1. cyclo[CCHCHCHCH] adsorbed on Rh(111) precovered with 4.0 CO per nm², surface cell area 1.01 nm²: rev-vdW-DF2 shortest C-Rh distance (adsorbate C, surface Rh) 2.05 Å, length of the longest C-C bond within the adsorbed species 1.48 Å, intra-adsorbate C–H bond length 1.09 Å
2. CH2CHCHC on Al/Rh-terminated RhAl(110): rev-vdW-DF2 shortest C-Rh distance (adsorbate C, surface Rh) 2.04 Å, shortest C-Al distance (adsorbate C, surface Al) 2.08 Å, length of the longest C-C bond within the adsorbed species 1.49 Å, d_max(C-H) within the adsorbate 1.10 Å